Simulation summary

As measured, CoPd (Fm-3m) has a saturation moment per atom of 1.16 μB (extrapolated to 0 K and infinite field, magnetic induction).
Task: estimate the r²SCAN result for hexagonal CoPd (space group P-6m2).
Answer: net spin moment 1.15 Bohr magnetons per atom

Task: estimate the r²SCAN result for tetragonal MnFePt3Ni3 (space group P-4m2).
Answer: net spin moment 1.31 Bohr magnetons per atom

Q: What does GGA-PBEsol give for trigonal Pt2MnSe3 (space group P-3m1)?
A: The net spin moment is 0.76 Bohr magnetons per atom.

Q: What does revPBE give for trigonal BiVSe4 (space group P3m1)?
A: The net spin moment is 0.18 Bohr magnetons per atom.